- Mg2Ir2LiZn3 in C222: DFT (LDA) (remark: doubtful: it includes the strain energy of another functional's geometry) energy of mixing from MgIrZn2 and MgIrLi2 in the I4/mmm structure -28.18 meV/atom